First-principles data

We ran r²SCAN+D3 on zinc-blende CdTe (F-43m) and found that its density is 5.75 g/cm³. In the lab, it shows a density of 5.86 g/cm³ (300 K).

When CaTi4O9 (I-4, #82) is calculated with DFT (r2SCAN), the volume is 11 Å³/atom.

When LaBiReO5 (C2/m) (no spin) is calculated with DFT (r2SCAN), the energy of formation is -2.2 eV/atom.

When lithium manganese dioxide (R-3m, #166) is calculated with DFT (PBE), the calculated band gap is 0.0 eV.